Computed values

With DFT (PBEsol), we obtain for Pb₂ZrTiO₆ (space group #123) an elastic constant C33 of 315.6 GPa and an elastic constant C44 of 78.35 GPa.
Calculations on BAl₂N₃ (space group #156) with DFT (PBEsol) yield an elastic constant C33 of 583.9 GPa, an elastic constant C44 of 106.8 GPa, a Poisson's ratio (Hill average) of 0.292, a Vickers hardness (empirical estimate) of 16.87 GPa, a longitudinal speed of sound in a polycrystal of 10.75 km/s and a transverse speed of sound in a polycrystal of 5.827 km/s.
With GFN1-xTB (tight binding), we obtain for LiMo3Se6 (space group P-3m1) (remark: doubtful: it relaxed to a cell whose proportions differ from the given one's by over 8%) an elastic constant C33 of 103.6 GPa, an elastic constant C44 of 18.22 GPa and a Poisson's ratio (Hill average) of 0.298.
With DFT (PBEsol), we obtain for WGe2 (space group P6222) an elastic constant C33 of 374.0 GPa, an elastic constant C44 of 101.0 GPa, a Poisson's ratio (Hill average) of 0.264, a longitudinal speed of sound in a polycrystal of 5.208 km/s, a transverse speed of sound in a polycrystal of 2.948 km/s and an elastic Debye temperature of 396.3 K.
Calculations on MoN (space group #194) with DFT (PBEsol) yield an elastic constant C33 of 812.1 GPa and an elastic constant C44 of 241.1 GPa.
With DFT (PBE), we obtain for LiBiTi₂O₆ (space group #123) an elastic constant C33 of 288.9 GPa, an elastic constant C44 of 61.30 GPa, a Poisson's ratio (Hill average) of 0.317, a longitudinal speed of sound in a polycrystal of 6.930 km/s, a transverse speed of sound in a polycrystal of 3.591 km/s and an elastic Debye temperature of 526.5 K.
Calculations on Cu₂InAlO₄ (space group #164) with WC yield an elastic constant C33 of 432.0 GPa, an elastic constant C44 of 15.60 GPa, a Poisson's ratio (Hill average) of 0.374, a longitudinal speed of sound in a polycrystal of 5.898 km/s, a transverse speed of sound in a polycrystal of 2.646 km/s and an elastic Debye temperature of 388.9 K.
Calculations on In₂GaP₃ (space group #156) with DFT (PBE) yield an elastic constant C33 of 129.4 GPa, an elastic constant C44 of 31.45 GPa, a Poisson's ratio (Hill average) of 0.265, a Vickers hardness (empirical estimate) of 5.337 GPa, a longitudinal speed of sound in a polycrystal of 4.999 km/s and a transverse speed of sound in a polycrystal of 2.828 km/s.
With DFT (PBEsol), we obtain for Cd₂SSe (space group #160) an elastic constant C33 of 89.90 GPa, an elastic constant C44 of 13.96 GPa, a Poisson's ratio (Hill average) of 0.368, a longitudinal speed of sound in a polycrystal of 3.866 km/s, a transverse speed of sound in a polycrystal of 1.765 km/s and an elastic Debye temperature of 198.8 K.
With DFT (PBEsol), we obtain for Ba₈Bi₄OH₂ (space group #139) an elastic constant C33 of 66.37 GPa, an elastic constant C44 of 15.54 GPa, a Poisson's ratio (Hill average) of 0.248, a longitudinal speed of sound in a polycrystal of 3.093 km/s, a transverse speed of sound in a polycrystal of 1.791 km/s and an elastic Debye temperature of 182.8 K.
Calculations on wurtzite BeS with DFT (PBE) yield an elastic constant C33 of 212.8 GPa and an elastic constant C44 of 54.66 GPa.
With DFT (PBEsol), we obtain for Mg₂STe (space group #156) an elastic constant C33 of 67.72 GPa, an elastic constant C44 of 10.65 GPa, a Poisson's ratio (Hill average) of 0.363, a longitudinal speed of sound in a polycrystal of 4.435 km/s, a transverse speed of sound in a polycrystal of 2.058 km/s and an elastic Debye temperature of 228.6 K.
Calculations on CuAu-ordered Ga2SbAs (space group P-4m2) with r2SCAN meta-GGA yield an elastic constant C33 of 113.7 GPa, an elastic constant C44 of 48.71 GPa, a Poisson's ratio (Hill average) of 0.234, a Vickers hardness (empirical estimate) of 6.209 GPa, a longitudinal speed of sound in a polycrystal of 4.672 km/s and a transverse speed of sound in a polycrystal of 2.754 km/s.
Calculations on Sr5Cl2Br8 (space group P4/n) with DFT (PBEsol) yield an elastic constant C33 of 35.53 GPa, an elastic constant C44 of 14.14 GPa, a Poisson's ratio (Hill average) of 0.285, a longitudinal speed of sound in a polycrystal of 3.374 km/s, a transverse speed of sound in a polycrystal of 1.849 km/s and an elastic Debye temperature of 198.0 K.
With DFT (PBEsol), we obtain for Fe7Ru (space group P-6m2) an elastic constant C33 of 655.8 GPa, an elastic constant C44 of 184.9 GPa, a Poisson's ratio (Hill average) of 0.246, a longitudinal speed of sound in a polycrystal of 7.710 km/s, a transverse speed of sound in a polycrystal of 4.472 km/s and an elastic Debye temperature of 678.9 K.
With DFT (PBE), we obtain for NbSiC₂ (space group #156) an elastic constant C33 of 394.3 GPa and an elastic constant C44 of 40.56 GPa.